DFT results

Q: What does DFT (PBE) give for FeTeSe (space group Pmn21)?
A: The G_VRH is 80.22 GPa and the Young's modulus (Voigt–Reuss–Hill average) is 192.1 GPa.

Task: estimate the PBE+D3(BJ) result for an isolated sheet of W3MoTe7Se (space group Pm) (1-layer-thick film).
Answer: energy of cleavage 0.6 J m⁻²

Task: estimate the revPBE+D3 result for the (010) surface of GeSiO4 (space group P21/c) (4.4 Å film).
Answer: CBM depth below vacuum 5.3 eV

Task: estimate the DFT (LDA) result for a neutral In vacancy (site 3 of 4) in In4GaAlAs6 (space group P1) (24-atom supercell, referenced to the pure elements) (remark: doubtful).
Answer: E_f 3.1 eV

Q: What does DFT (PBEsol) give for a (010) slab of SnGe4Te5 (space group Cm) (d_slab = 8.4 Å)?
A: The valence band maximum below the vacuum level is 4.6 eV.

Task: estimate the DFT (PBEsol) result for a (0001) slab of 2H-Ge (film thickness: 6.6 Å, termination: H).
Answer: CBM depth below vacuum 4.0 eV

Task: estimate the DFT (PBEsol) result for a (010) slab of InGa3P2As2 (space group Cm) (d_slab = 4.0 Å).
Answer: surface energy γ 0.6 J m⁻²

Q: What does DFT (LDA) give for the (100) surface of In2AlAs3 (space group I-4m2) (4.2 Å film)?
A: The valence band maximum below the vacuum level is 5.4 eV.

Task: estimate the MACE-MPA-0 (machine-learned potential) result for a neutral Ir vacancy in TiIrO4 (space group Cmmm) (24-atom cell, from the pure elements).
Answer: E_f 2.1 eV

Q: What does LAK give for AuAg3In (space group Cm)?
A: The DOS near EF (about ±0.4 eV) is 0.269 states/eV per atom.

Task: estimate the DFT (LDA) result for a neutral K vacancy (4-fold site) in K3TaO8 (space group I-42m) (24-atom cell).
Answer: total spin magnetic moment of the cell 1 Bohr magnetons and maximum spin magnetic moment on a single atom 0.072 Bohr magnetons

Task: estimate the PBEsol+D3(BJ) result for Ba substituting for Rb in RbCl (space group Cmmm) (under -1.2% of biaxial strain in the (110) plane, 25% Ba) (remark: doubtful).
Answer: total spin magnetic moment of the cell 0.313 Bohr magnetons and maximum spin magnetic moment on a single atom 0.241 Bohr magnetons

Task: estimate the DFT (PBEsol) result for a (100) slab of Hf4N3 (space group I4/mmm) (d_slab = 4.5 Å).
Answer: WF 2.4 eV

Task: estimate the DFT (LDA) result for Fe2Ni3 (space group C2/m).
Answer: atomic volume 10 Å³ per atom

Task: estimate the DFT (r2SCAN) result for a Ta atom occupying a Nb lattice site (site 1 of 2) in Nb4TiN5 (space group I4/mmm) (1/20 substitution).
Answer: DOS near EF (about ±0.4 eV) 0.400 states/eV per atom

Q: What does PBEsol+D3 give for a (010) slab of sinoite (Si2N2O) (d_slab = 8.3 Å)?
A: The CBM depth below vacuum is 3.6 eV.

Task: estimate the DFT (PBEsol) result for a (110) slab of orthorhombic tridymite (SiO2) (space group C2221) (d_slab = 4.3 Å).
Answer: CBM depth below vacuum 2.8 eV
As measured, SiO2 (phase not stated) has an electron affinity of 0.9 eV.

Task: estimate the PBE+D3(BJ) result for an isolated sheet of BiVC2 (space group P3m1) (2L) (remark: doubtful).
Answer: WF 4.3 eV

Task: estimate the DFT (PBEsol) result for a Na atom occupying a Hf lattice site in HfZrCN (space group R3m) (1/7 substitution).
Answer: DOS near EF (about ±0.4 eV) 0.189 states/eV per atom

Q: What does optB88-vdW give for Ge2Sb4SeTe7 (space group Cm)?
A: The calculated Eg is 0.2 eV.

Task: estimate the PBE+D3(BJ) result for W3MoS6Se2 (space group P3m1).
Answer: a-axis length 3.183 angstrom and unit cell dimension c 24.55 angstrom

Q: What does HSE06@PBE give for the (110) surface of BaSrO2 (space group P4/mmm) (5.4 Å film)?
A: The calculated minimum direct band gap is 3.003 eV.

Task: estimate the DFT (LDA) result for a neutral V vacancy in MoVS2Te2 (space group P3m1) (24-atom cell).
Answer: DOS near EF (about ±0.4 eV) 0.353 states/eV per atom, total spin magnetic moment of the cell 0.002 Bohr magnetons and maximum spin magnetic moment on a single atom 0.001 Bohr magnetons

Task: estimate the MACE-MPA-0 (machine-learned potential) result for ScTaGe4 (space group F222).
Answer: bulk modulus B 139 GPa